Calculated properties

When BCu2PmS4 [I-42m] is calculated with DFT-HSE06 (remark: 4f levels left out), the calculated least direct gap is 1.09 eV.
When MgTi2Ta2N6 (magnesium titanium tantalum nitride) [C2] is calculated with r²SCAN, from the optical spectrum, the plasma energy of the free electrons is 3.86 eV.
We ran DFT-r2SCAN on the (100) surface plane of SrRhSi3 (strontium rhodium silicide) [I4mm] and found that its work function is 3.7 eV.
When TbSb2 [Cmce] is calculated with r²SCAN+rVV10, harmonic, the root-mean-square displacement of Sb along one axis at 298 K by r2SCAN with dispersion forces is 0.089 Å.
When KMoN4RbTi [Pca21] is calculated with DFT-r2SCAN, the shear modulus is 33 GPa and the Young's modulus is 84 GPa.
We ran DFT-r2SCAN on OSrTe2Zn2 [R3m] and found that its volume is 25 Å³ per atom.
When SnGeSe2 [Cm] is calculated with DFT-r2SCAN, the energy of formation is -0.3 eV per atom.
We ran DFT-r2SCAN on Cu2SnS4 [R-3m] and found that its energy of formation is -0.4 eV per atom.
When Sr2Pd [Pnma] is calculated with linear response in r²SCAN, the electron-phonon coupling λ is 0.24.
When Ba2CuMoO6 [I4/mmm] is calculated with r²SCAN+U, the volume is 13 Å³ per atom.
When Mo2N [P63/mmc] is calculated with DFT-r2SCAN, the spin polarisation of the current, negative for the minority spin is 0.00 %, the lowest plasma frequency of any direction is 4.95 eV, the highest plasma frequency of any direction is 5.16 eV, the resistivity times mean free path is 7.9 10⁻¹⁶ Ω m², the resistivity times mean free path, along the best axis is 7.8 10⁻¹⁶ Ω m² and the resistivity times mean free path, along the worst axis is 8.0 10⁻¹⁶ Ω m².
We ran G0W0 from r²SCAN on BiMg2AlTe2 (bismuth magnesium aluminum telluride) [P3m1] (start: r²SCAN, carriers: holes) (remark: or more) and found that its hole mass by G0W0, in the heaviest direction is 50 mₑ.
We ran perturbation theory (r²SCAN) on Ge2SSe [R3m] (temperature: 600, bands: hse06, carriers: holes, doping: 19) and found that its electronic permittivity, as AMSET was given it is 13.6.
When PrRu4P12 [Im-3] is calculated with DFT-r2SCAN, the energy of formation is -0.7 eV per atom.
We ran DD-r²SCANH with spin-orbit coupling on Cs2MgTe2 (cesium magnesium telluride) [Cmc21] and found that its calculated band gap is 2.9 eV.
We ran revTPSS on ZrRuRhGa intermetallic [F-43m] and found that its energy of formation is -0.8 eV per atom.
When CsBaCrN3 [Cmce] is calculated with DFT-r2SCAN, the net moment is 0.0 μB per atom.
When Ag4AsClSe4 [P21] is calculated with DFT-HSE06, the calculated band gap is 1.4 eV.
When CsCuO (cesium copper oxide) [Cmcm] is calculated with r²SCAN+U, the density is 4.53 g/cm³ and the energy above competing phases is -55 meV/atom.
When La6YS8 (lanthanum yttrium sulfide) [Fm-3m] is calculated with r²SCAN+rVV10, the density is 4.93 g/cm³, the energy above competing phases is 34 meV/atom, the cohesive energy is 6.08 eV/atom and the states at Fermi level is 0.40 per eV per atom.
We ran Boltzmann equation in PET-MAD, on a structure that the potential relaxed and DFT didn't on aragonite calcium carbonate (temperature: 300) and found that its share of the lattice thermal conductivity that is tunnelling between modes at 300 K by the Boltzmann equation in a learned potential is 25.00 %, its share of the heat-carrying phonons' scattering that is by four-phonon collisions at 300 K by the Boltzmann equation in a learned potential is 24.0 %, its free path beyond which half of the heat is carried at 300 K by the Boltzmann equation in a learned potential is 4.6 nm, its lattice thermal conductivity along a at 300 K by the Boltzmann equation in a learned potential is 2.05 W/(m K), its lattice thermal conductivity along b at 300 K by the Boltzmann equation in a learned potential is 2.19 W/(m K) and its lattice thermal conductivity along c at 300 K by the Boltzmann equation in a learned potential is 1.91 W/(m K). Measurements on it find a thermal conductivity of 2.24 W/(m K) (aragonite, 293 K) and a thermal conductivity of 2.3 W/(m K) (aragonite, 298 K, average of literature measurements, mostly 20-35 C).
When BeV4Se7S [R3m] is calculated with DFT-HSE06, the calculated least direct gap is 1.07 eV.
When La3GaN4 (lanthanum gallium nitride) [Pmc21] is calculated with DFT-r2SCAN, the net moment is 0.0 μB per atom.
We ran Meep, on r²SCAN with the gap of HSE06 on CaTi2SnO6 (calcium titanium tin oxide) [R3] and found that its efficiency of a flat lens's zone at 633 nm is 61 %.
We ran r²SCAN, from the Fermi surface on PtGa4 intermetallic [Im-3m] and found that its mean plasma frequency is 7.79 eV.
When zirconium tritelluride [Cmcm] is calculated with r²SCAN+D4, the energy of formation is -0.6 eV per atom.
We ran DFT-r2SCAN on CaNiCuP2 [I-4m2] and found that its resistivity at 300 K is 14 μΩ cm.
When CsSrBiO3 [P213] is calculated with DFT-r2SCAN, the volume is 24 Å³ per atom.
We ran the Boltzmann equation for a metal (on r²SCAN's electron-phonon coupling, with PBEsol's spin-orbit correction) on AcMgAl3 intermetallic [I-4m2] (spin-orbit: if heavy) and found that its phonon-limited resistivity at 300 K in r2SCAN, with any correction for spin-orbit coupling is 29.66 μΩ cm, its phonon-limited resistivity at 300 K along the best direction in r2SCAN, with any correction for spin-orbit coupling is 28.35 μΩ cm, its ratio of the highest to the lowest resistivity by direction in r2SCAN, with any correction for spin-orbit coupling is 1.15, its mean free path of electrons at 300 K in r2SCAN, with any correction for spin-orbit coupling is 9.9 nm, its Drude lifetime of the electrons at 300 K is 15.9 fs and its resistivity at 300 K of a square wire 8 nm wide in r2SCAN, with any correction for spin-orbit coupling is 59.6 μΩ cm.
We ran DFT-r2SCAN on Mn4Al3Si4 (manganese aluminum silicide) [I4/mmm] and found that its density is 5.31 g/cm³, its energy above competing phases is 37 meV/atom, its cohesive energy is 4.14 eV/atom and its states at Fermi level is 0.41 per eV per atom.
When barium hexafluorogermanate [R-3m] is calculated with HSE06 with spin-orbit coupling where it matters, over all directions, the mean electron mass is 0.59 electron masses.
When defect chalcopyrite Al2HgTe4 is calculated with HSEsol, of the electrons alone, at long wavelengths, the birefringence is 0.047 and the refractive index is 2.831.